amorphous Al2O3 with 7.2 OH per nm², reaction O-H* + ZnEt2 → O-ZnEt* + C2H6 (ZnEt2 = diethylzinc), 1.11 nm² cell, gas at 10 Pa
functional: transition-state theory on optB88-vdW//r²SCAN+rVV10
remark: r2SCAN+rVV10 missed its lab check on sticking probabilities; one patch of a glass that a learned potential made; the slab has a lower form
log10 of the net rate per site in s⁻¹ at 150 °C, ignoring competing reactions: 4.4
log10 of the net rate per site in s⁻¹ at 250 °C, ignoring competing reactions: 4.2
log10 of the net rate per site in s⁻¹ at 350 °C, ignoring competing reactions: 3.9
log10 of the net rate per site in s⁻¹ at 450 °C, ignoring competing reactions: 3.3

ZrO₂ with the monoclinic P21/c structure, Sm acceptors on 12.5% of the cation sublattice, O-site vacancies (3.12%) providing charge compensation, no applied stress, one SQS realization with cell contents Zr₂₈Sm₄O₆₂
functional: r²SCAN+rVV10
remark: not checked against measurements
Hill bulk modulus, BH: 175 GPa
Hill-averaged shear modulus: 82 GPa

amorphous In-Ga-Zn-O (In:Ga:Zn = 2:2:1), O atom (bonded to 1 Ga and 3 Zn; 3.99 Å from the defect) at interstitial H (charge +1; as a hydroxyl; nearest metals Ga at 2.5 Å, Zn at 2.6 Å, In at 2.8 Å, In at 2.8 Å and In at 3.0 Å)
functional: HSE06 on r²SCAN geometries
remark: such values missed their lab check; a learned potential made the glass
¹⁷O quadrupole coupling constant (C_Q): -2.02 MHz

amorphous In-Ga-Zn-O (In:Ga:Zn = 2:1:1), O atom (bonded to 2 In and 1 Zn; 3.13 Å from the defect) at an O vacancy holding one H (charge +1; as H on metal; the missing O was bonded to 3 In and 1 Zn; nearest metals Zn at 1.9 Å, In at 2.1 Å, In at 2.5 Å, In at 2.6 Å and Zn at 3.5 Å)
functional: LAK on r²SCAN geometries
remark: such values missed their lab check; a learned potential made the glass
¹⁷O quadrupole coupling constant (C_Q): 6.09 MHz